Computed values

Formula, Symmetry, System, Functional, Defect formation energy without geometry optimisation [eV], ΔM_tot [Bohr magnetons]
intermetallic PtCu3, #221, "neutral vacancy on the Cu sublattice, Cu-rich", r2SCAN, 1.42, 0.0
β-Ca2SiO4, #14, "neutral vacancy on the Ca sublattice, 4e (0.3, 0.66, 0.57), Ca-rich environment", r2SCAN, 10.67, 0.0
La2MnZrS6 (lanthanum manganese zirconium sulfide), #14, "neutral vacancy on the Mn sublattice, Mn-rich", r2SCAN, 3.79, 5
CoTi4S8, C2/m, "neutral S vacancy, site 4i at 0.46 0 0.67, S-rich", r2SCAN, 3.47, -1.8